Computed values

Formula	Space group	Case	Theory	Remark	Isotropic ¹¹B hyperfine coupling constant [MHz]	Dipolar hyperfine coupling T of ¹¹B (A∥ = a$_{iso}$ + 2T) [MHz]
BN	F-43m	Co on B's site, charge -1, spin 3/2, about Td symmetry, nucleus: B with 4 N at 1.50 to 1.58 Å, 2.59 Å from the atom with the most spin, mean of 12 alike	HSE06	in a test radical the isotropic part was over 25% off the all-electron value	0.33	1.23